## MgLiRbPo2 (I-4m2, no. 119)
r²SCAN+rVV10 results
rubidium electric field gradient (V_zz): -0.128 ×10²¹ V/m²
electric field gradient asymmetry η at the rubidium nucleus: 0.00
absolute value of eQV_zz/h at the rubidium nucleus: 0.412 MHz
highest Rb NQR frequency: 0.206 MHz
lithium electric field gradient (V_zz): -0.012 ×10²¹ V/m²
electric field gradient asymmetry η at the lithium nucleus: 0.00

## potassium lead yttrium iodide (KPb2YI8) (P2/m, no. 10)
r²SCAN+rVV10 results
yttrium electric field gradient (V_zz): 1.83 ×10²¹ V/m²
electric field gradient asymmetry η at the yttrium nucleus: 0.70

## cesium potassium platinum oxide (CsK2PtO2) (Pnnm, no. 58)
r²SCAN+rVV10 results
cesium electric field gradient (V_zz): 16.6 ×10²¹ V/m²
electric field gradient asymmetry η at the cesium nucleus: 0.24
absolute value of eQV_zz/h at the cesium nucleus: 1.38 MHz
highest Cs NQR frequency: 0.293 MHz
potassium electric field gradient (V_zz): 3.59 ×10²¹ V/m²
electric field gradient asymmetry η at the potassium nucleus: 0.24

## intermetallic HfRh2Pd (P4/mmm, no. 123)
r2SCAN results
hafnium electric field gradient (V_zz): -2.05 ×10²¹ V/m²
electric field gradient asymmetry η at the hafnium nucleus: 0.00
absolute value of eQV_zz/h at the hafnium nucleus: 167 MHz
highest Hf NQR frequency: 35.7 MHz
rhodium electric field gradient (V_zz): -4.25 ×10²¹ V/m²
electric field gradient asymmetry η at the rhodium nucleus: 0.27

## intermetallic Ta2Ni9Ga (P4/mmm, no. 123)
r2SCAN results
tantalum electric field gradient (V_zz): 1.68 ×10²¹ V/m²
electric field gradient asymmetry η at the tantalum nucleus: 0.00
absolute value of eQV_zz/h at the tantalum nucleus: 129 MHz
highest Ta NQR frequency: 27.5 MHz
gallium electric field gradient (V_zz): 0.17 ×10²¹ V/m²
electric field gradient asymmetry η at the gallium nucleus: 0.00

## UTiF6 (Immm)
r²SCAN+U results
titanium electric field gradient (V_zz): 8.87 ×10²¹ V/m²
electric field gradient asymmetry η at the titanium nucleus: 0.14
absolute value of eQV_zz/h at the titanium nucleus: 53.0 MHz
highest Ti NQR frequency: 11.3 MHz

## orthorhombic SnCu4S4
r2SCAN results
tin electric field gradient (V_zz): -1.71 ×10²¹ V/m²
electric field gradient asymmetry η at the tin nucleus: 0.23

## silver bismuth niobium oxide (AgBi5Nb4O18) (Cm, no. 8)
r2SCAN results
silver electric field gradient (V_zz): -3.62 ×10²¹ V/m²
electric field gradient asymmetry η at the silver nucleus: 0.46

## intermetallic Mg8Rh2Au (C2/m, no. 12)
r2SCAN results
rhodium electric field gradient (V_zz): -1.15 ×10²¹ V/m²
electric field gradient asymmetry η at the rhodium nucleus: 0.93

## GdLaO2Te (I4mm, no. 107)
r2SCAN results
lanthanum electric field gradient (V_zz): 6.64 ×10²¹ V/m²
electric field gradient asymmetry η at the lanthanum nucleus: 0.00
absolute value of eQV_zz/h at the lanthanum nucleus: 33.1 MHz
highest La NQR frequency: 7.09 MHz
gadolinium electric field gradient (V_zz): 17.9 ×10²¹ V/m²
electric field gradient asymmetry η at the gadolinium nucleus: 0.00

## SnCdCu2Se2S2 (C2, no. 5)
r2SCAN results
copper electric field gradient (V_zz): -1.76 ×10²¹ V/m²
electric field gradient asymmetry η at the copper nucleus: 0.67
absolute value of eQV_zz/h at the copper nucleus: 9.39 MHz
highest Cu NQR frequency: 5.03 MHz
cadmium electric field gradient (V_zz): 1.10 ×10²¹ V/m²
electric field gradient asymmetry η at the cadmium nucleus: 0.29

## CdGaPS (R3m)
r2SCAN results
cadmium electric field gradient (V_zz): -8.88 ×10²¹ V/m²
electric field gradient asymmetry η at the cadmium nucleus: 0.00
gallium electric field gradient (V_zz): 4.30 ×10²¹ V/m²
electric field gradient asymmetry η at the gallium nucleus: 0.00
absolute value of eQV_zz/h at the gallium nucleus: 17.8 MHz
highest Ga NQR frequency: 8.89 MHz

## Y2ZnB2 (Cmmm)
r2SCAN results
yttrium electric field gradient (V_zz): 3.98 ×10²¹ V/m²
electric field gradient asymmetry η at the yttrium nucleus: 0.07
zinc electric field gradient (V_zz): 2.52 ×10²¹ V/m²
electric field gradient asymmetry η at the zinc nucleus: 0.46
absolute value of eQV_zz/h at the zinc nucleus: 7.44 MHz
highest Zn NQR frequency: 2.15 MHz

## C8H2Cu2O6 (R-3)
r²SCAN+rVV10 results
copper electric field gradient (V_zz): -8.40 ×10²¹ V/m²
electric field gradient asymmetry η at the copper nucleus: 0.61
absolute value of eQV_zz/h at the copper nucleus: 44.7 MHz
highest Cu NQR frequency: 23.7 MHz
hydrogen electric field gradient (V_zz): 2.90 ×10²¹ V/m²
electric field gradient asymmetry η at the hydrogen nucleus: 0.05

## intermetallic YMgAg4 (C2/m, no. 12)
r2SCAN results
yttrium electric field gradient (V_zz): 2.90 ×10²¹ V/m²
electric field gradient asymmetry η at the yttrium nucleus: 0.51
magnesium electric field gradient (V_zz): -0.56 ×10²¹ V/m²
electric field gradient asymmetry η at the magnesium nucleus: 0.04
absolute value of eQV_zz/h at the magnesium nucleus: 2.69 MHz
highest Mg NQR frequency: 0.805 MHz

## C15H13BrN2 (P-1)
r²SCAN+rVV10 results
bromine electric field gradient (V_zz): 73.0 ×10²¹ V/m²
electric field gradient asymmetry η at the bromine nucleus: 0.07
absolute value of eQV_zz/h at the bromine nucleus: 545 MHz
highest Br NQR frequency: 273 MHz